{"formula": "cubic antiperovskite Mg3PN", "xc": "DFT (r2SCAN)", "average volume per atom [Å³/atom]": 14.3}
{"formula": "Fm-3m SrCl2(110) on Pmn21 AgCd2GaS4(100)", "xc": "r2SCAN+rVV10", "ideal work of separation [J/m²]": 0.393, "minimum atom–atom distance between film and substrate [Å]": 2.25, "interfacial dipole energy [eV]": -1.12}
{"formula": "antifluorite Be2C (111) with a C15 NdMg2 (111) overlayer", "xc": "r2SCAN+rVV10", "remark": "this method failed a lab check: work of separation", "ideal work of separation [J/m²]": 1.26}
{"formula": "rock-salt MgO (100)/cubic antiperovskite Ca3PN (100) heterointerface", "xc": "r2SCAN+rVV10 with HSE06 band edges", "VBO (MgO relative to Ca3PN) [eV]": -3.78, "CBO (MgO relative to Ca3PN) [eV]": 1.30}
{"formula": "K0.5Na0.5Ta0.5Sb0.5O3/AgTaO3 interface (substrate: KNb0.5Sb0.5O3(001))", "xc": "a dielectric-dependent hybrid + spin-orbit coupling", "VBO (K0.5Na0.5Ta0.5Sb0.5O3 relative to AgTaO3) [eV]": -0.980, "calculated band gap of K0.5Na0.5Ta0.5Sb0.5O3 [eV]": 5.19, "calculated band gap of AgTaO3 [eV]": 3.24}
{"formula": "InSe (0001) (P63/mmc) with a tetragonal PbClF (001) overlayer", "xc": "r2SCAN+rVV10", "ideal work of separation [J/m²]": 0.195, "minimum atom–atom distance between film and substrate [Å]": 3.47, "interfacial dipole energy [eV]": 0.0250}
{"formula": "ZnSe/Al0.9375In0.0625P interface (substrate: GaAs0.34P0.66(110))", "xc": "HSE06 + spin-orbit coupling", "remark": "this method failed a lab check: barrier for electrons", "CBO (Al0.9375In0.0625P relative to ZnSe) [eV]": -0.238}
{"formula": "cubic SrTiO3 (100) with a tetragonal SrWO4 (001) overlayer", "xc": "r2SCAN+rVV10", "ideal work of separation [J/m²]": 1.26, "minimum atom–atom distance between film and substrate [Å]": 2.17, "interfacial dipole energy [eV]": -0.828}
{"formula": "cubic ZnS (110)/rhombohedral B6As (10-11) heterointerface", "xc": "r2SCAN+rVV10 with HSE06 band edges", "VBO (ZnS relative to B6As) [eV]": -0.686, "CBO (ZnS relative to B6As) [eV]": -0.673}
{"formula": "Ga8Be3GeSi2B2As16", "sg": "P1", "xc": "DFT (r2SCAN)", "density [g/cc]": 5.00, "energy relative to competing phases [meV per atom]": 53, "energy of cohesion [eV atom⁻¹]": 3.59}
{"formula": "cubic BaF2 (111)/rhombohedral KLaO2 (10-14) heterointerface, lattice match 2", "xc": "r2SCAN+rVV10 with HSE06 band edges", "VBO (BaF2 relative to KLaO2) [eV]": -3.88, "CBO (BaF2 relative to KLaO2) [eV]": -0.179}
{"formula": "Fm-3m Ag(111) on P63/mmc Na3Sb(0001)", "xc": "r2SCAN+rVV10", "minimum atom–atom distance between film and substrate [Å]": 2.64, "interfacial dipole energy [eV]": 2.18}